Computed values

Within DD-PBE0, a neutral Cd-on-Pb antisite defect (CdPb) (site 1 of 3) in tetragonal CdPb6Te7 in I4/mmm (28 atoms per supercell) is found to have a calculated width of the largest electronic gap close to E_F of 0.450 eV and a calculated E_gap (HOMO-LUMO) of 0.450 eV.
The (11-20) surface of KHS in R3m (4.9 Å film) was studied in LDA, where its calculated minimum direct energy gap equals 3.076 eV.
trigonal CoRh in P-3m1 was studied in PBEsol, where its a-axis length equals 2.604 Å, its cell parameter along the c axis equals 12.44 Å, its theoretical density equals 11.04 g cm⁻³, its average nearest-neighbor distance equals 2.508 Å and its minimum atomic pair distance r_min equals 2.440 Å.
Within HSE03, tetragonal SnAu2Gd2 in P4/mbm is found to have a magnetization M of 2.90 μ_B/atom.